DFT results

When rock-salt germanium(II) sulfide is calculated with DFT (LDA), the formation energy is -0.44 eV per atom. In experiments on GeS (orthorhombic, Pnma), the formation enthalpy is -69 kJ/mol.
When ordered Cd0.125Zn0.875O (P3m1) ((11-20) in-plane biaxial strain of +2%, no out-of-plane cell relaxation) is calculated with hybrid DFT (HSE06) (remark: doubtful: two programs disagree under PBEsol), the energy relative to the unstrained cell is 9.068 meV/atom.
When CuGeMn2 (P4/mmm) (two-up, two-down spin sequence) is calculated with SCAN+rVV10, the calculated band gap is 0.00 eV.
We ran DFT (r2SCAN) on CoNiPtSi3 (Pmm2) and found that its volume is 13.5 Å³ per atom.
We ran optPBE-vdW on InO6V2 (C2/m) and found that its density of states within about 0.2 eV of the Fermi level is 0.333 states/eV per atom, its spin polarisation near the Fermi level is 95.54 % and its largest spin moment on one atom is 0.500 μB.
We ran DFT-PBEsol on Pt2Si6Ti (P-3m1) and found that its density of states within about 0.2 eV of the Fermi level is 0.434 states/eV per atom.
When ilmenite-type zinc metagermanate ((11-20)-plane biaxial strain: -2.25%) is calculated with rigid-ion Morse (force field), the energy relative to the unstrained cell is 12.19 meV/atom and the mean in-plane stress, positive in tension is -9.306 GPa.
When BaHNSr (Cm) ((010)-plane biaxial strain: -1%) is calculated with DFT (r2SCAN), the energy relative to the unstrained cell is 1.213 meV/atom and the mean in-plane stress, positive in tension is -0.760 GPa.